Calculated properties

r2SCAN-L run on KLi2F3 in I4/mmm finished: volume = 11.3 Å^3/atom
r2SCAN run on Cu2ZnSnS4 in #82, biaxially strained by -1.2% in the (001) plane finished: energy relative to the unstrained structure = 1.553 meV atom⁻¹, mean in-plane stress (negative in compression) = -1.066 GPa
PBEsol run on HgMg3S3Te in #160 finished: volume = 25.4 Å^3/atom
r2SCAN run on La4Cd3Ga in #166 finished: min. optical phonon freq. at Γ (imag. as negative) = 47.36 1/cm
r2SCAN run on CdAl2O4 in #111 finished: CBM effective mass = 0.37 m_e
PET-OMAD-S (machine-learned potential) run on SrCa3Ge4 in #8, under uniaxial strain of +1% in the [100] direction finished: min. optical phonon freq. at Γ (imag. as negative) = 81.45 1/cm
WC run on TiAg2In4 in #123 finished: near-Fermi-level density of states (DOS, window half-width ≈ 0.2 eV) = 0.440 states/eV per atom
MACE-MPA-0 (machine-learned potential) run on Ba2Ca2P2O in #139 (remark: without LO-TO splitting) finished: ω_max(Γ) = 358 1/cm
r2SCAN run on Cu2CdSiSe4 in #121 finished: heat of formation = -0.47 eV/atom
r2SCAN run on W2Nb in Cmmm, on the lattice of W2Re (remark: without LO-TO splitting) finished: ω_max(Γ) = 289 1/cm
r2SCAN run on Cd2Hg2STe3 in Pmm2 (remark: doubtful: the gap is so narrow that the bands may be inverted) finished: CBM effective mass = 0.03 m_e
N12 run on GaAlN2 in #123, under uniaxial strain of -3% in the [100] direction finished: computed energy band gap = 1.33 eV
r2SCAN run on rhombohedral LaAlO3, -4.5% (0001) biaxial strain, out-of-plane dimension fixed finished: energy relative to the unstrained structure = 77.76 meV atom⁻¹, mean in-plane stress (negative in compression) = -28.70 GPa
SG4 run on Bi2GeS in #122 (remark: doubtful: it relaxed to a cell whose proportions differ from the given one's by over 8%; without LO-TO splitting) finished: ω_max(Γ) = 215 1/cm
PBEsol run on C40 VSi2 in #181 (remark: without LO-TO splitting) finished: ω_max(Γ) = 427 1/cm
r2SCAN run on Mg2TaN3 in #12 finished: direction-averaged optical dielectric constant = 7.301, long-wavelength index of refraction (isotropic average) = 2.702
HSE06 run on MgCd4ZnS6 in #156 finished: computed Eg^dir = 2.506 eV
r2SCAN run on Al5As4Sb in #119 finished: bulk modulus = 71 GPa
PBEsol run on Ta2NbSi3C6 in #156 finished: near-Fermi-level density of states (DOS, window half-width ≈ 0.4 eV) = 0.364 states/eV per atom, Hill shear modulus = 65.57 GPa, VRH Young's modulus = 178.2 GPa, elastic constant C11 = 381.7 GPa, elastic constant C12 = 114.6 GPa, elastic constant C13 = 129.2 GPa
r2SCAN run on Nb2CuCS2 in #156, under 5 GPa pressure finished: unit cell dimension a = 3.325 Å, c-axis lattice parameter = 8.941 Å, calculated density = 6.313 g/cc, mean nearest-neighbor separation = 2.206 Å, d_min(C–first shell) = 2.211 Å, distance from carbon to the furthest atom in its first coordination sphere = 2.230 Å
LDA run on Si7C5 in #157 finished: CBM effective mass = 0.35 m_e
HISS+SOC run on ScPtGa in P-62m finished: volume = 17.1 Å^3/atom
PBEsol run on NbIrPb in #216 finished: volume = 20.3 Å^3/atom
PET-MAD-S 1.6 (machine-learned potential) run on ScTlGeI6 in #149 finished: heat of formation = -1.05 eV/atom
PBEsol run on NiPtAl2 in #225 finished: min. optical phonon freq. at Γ (imag. as negative) = 120.8 1/cm, EPC constant λ = 0.565, mean free path of electrons at 300 K = 13.06 nm
PBEsol run on SrGaTaS5 in #15 finished: heat of formation = -1.14 eV/atom
HSE06 run on GaTaO4 in I41md finished: computed Eg^dir = 4.014 eV
PET-MAD-S 1.6 (machine-learned potential) run on Rb2PbZnF6 in Fm-3m finished: polycrystalline longitudinal elastic wave velocity vl = 4.019 km s⁻¹, transverse elastic wave velocity in the polycrystal = 1.958 km s⁻¹, Debye temperature from elastic constants = 252.9 K
PET-MAD-S 1.6 (machine-learned potential) run on LiAgSe in #194 finished: heat of formation = -0.64 eV/atom
LDA run on SOF2 in #29 (remark: doubtful: it relaxed to a cell whose proportions differ from the given one's by over 8%) finished: volume = 12.4 Å^3/atom
MS-B86bl run on MgCd2ZnTe4 in #82 finished: reciprocal of the direction-averaged inverse hole effective mass = 0.256 m_e
LDA run on Y2NbVO8 in #119 finished: volume = 13.4 Å^3/atom